{"formula": "Ga4PdSr", "sg": "Cmcm, no. 63", "xc": "r2SCAN meta-GGA", "spectral reflectance R(λ) at 450 nm [%]": 67, "spectral reflectance R(λ) at 550 nm [%]": 71, "spectral reflectance R(λ) at 633 nm [%]": 72, "spectral reflectance R(λ) at 650 nm [%]": 72}